Within HSE, C on Si's site near the interface of SiO2 on the polar faces of 4H-SiC (2.3 Å into the amorphous SiO2 from interface 2, the C face, (000-1), of 4H-SiC against SiO2, at a site bonded to 4 O) (remark: one site in one model; one charge is only metastable; includes a wider rearrangement of the stack; this method missed its lab check; includes rebonding) is found to have a vertical (+1 → 0) level relative to the valence band maximum of 4H-SiC of 1.85 eV, a Franck-Condon relaxation energy in charge state 0 after the vertical transition from +1 of 1.96 eV and a total mass-weighted displacement, +1/0 of 12.8 amu^½ Å. interstitial C near the interface of Al2O3 on 4H-SiC(0001) (3.6 Å into the 4H-SiC from interface 2, the C face, (000-1), of 4H-SiC against Al2O3, bonded to 1 C + 3 Si at charge +2, bonded to 1 C + 3 Si at charge -2) was studied in HSE (remark: one site in one model; a metastable level; includes a wider rearrangement of the stack; not converged with the cell's size; this method missed its lab check; includes rebonding), where its vertical (+2 → +1) level relative to the valence band maximum of 4H-SiC equals 1.93 eV, its Franck-Condon relaxation energy in charge state +1 after the vertical transition from +2 equals 0.66 eV, its vertical (+1 → +2) level relative to the valence band maximum of 4H-SiC equals -0.11 eV, its Franck-Condon relaxation energy in charge state +2 after the vertical transition from +1 equals 1.38 eV and its total mass-weighted displacement, +2/+1 equals 5.6 amu^½ Å.